Simulation summary

Compound & Case & Functional & Remark & Result \\
\hline
α-quartz SiO2(0001), bare surface closed by siloxane (Si–O–Si) bridges, with HF added at 0.7 per nm² & recoil ejection of SiF from the surface, SiF recoiling as a unit along the outward normal, bound to the surface by 3 Si–O bonds, its Si initially 1.52 Å below the uppermost atom, 1.44 nm² supercell at 0 K & r2SCAN molecular dynamics & not checked against measurements; the threshold for a recoil of one of its atoms alone could be quite different & threshold recoil energy 22.9 eV; ratio of the threshold recoil energy to the frozen-atom removal energy 1.43 \\
unpassivated a-HfO2 & recoil ejection of Hf from the surface, hafnium at a depth of 1.85 Å from the slab's highest atom, attached through 5 Hf–O bonds, recoiling perpendicularly outward, 0 K, 1.19 nm² cell & r2SCAN molecular dynamics & not checked against measurements; may be off, as the trajectory didn't conserve energy well; a weaker kick sends it skimming sideways, and might free it in the end; a learned potential made the glass & threshold recoil energy (at which the Hf leaves as HfO2) 19.0 eV \\